Calculated properties

Within r²SCAN with half a core hole, an O atom (neighbours Ga at 1.85 Å (which has 4 O), Zn at 1.98 Å (4 O), Zn at 2.00 Å (4 O), Zn at 2.29 Å (4 O); 2.15 Å from the defect) at an O vacancy (charge +2; the missing O was bonded to 1 Ga and 2 Zn; nearest metals Zn at 1.9 Å, Zn at 2.0 Å, Ga at 2.2 Å, Zn at 3.3 Å and Ga at 3.5 Å) in amorphous InGaZnO4 of low density (5.24 g/cm³) (1 eV broadening, energy scale calibrated to ZnO's measured peak) (remark: not checked against measurements; a learned potential made the glass) is found to have a peak cross-section of the O K-edge absorption (1st of 4 peaks) of 1.31 Mb, a peak cross-section of the O K-edge absorption (2nd of 4 peaks) of 1.12 Mb, a peak cross-section of the O K-edge absorption (3rd of 4 peaks) of 0.63 Mb and a peak cross-section of the O K-edge absorption (4th of 4 peaks) of 0.46 Mb.